- 1T-NiTe2 [P-3m1]: PBE+D3(BJ) density of states within about 0.2 eV of the Fermi level 0.530 states/eV per atom, mean Fermi velocity 6.108 10⁵ m/s, shear modulus (Hill average) 35.05 GPa, Young's modulus (Hill average) 90.15 GPa, Poisson's ratio (Hill average) 0.286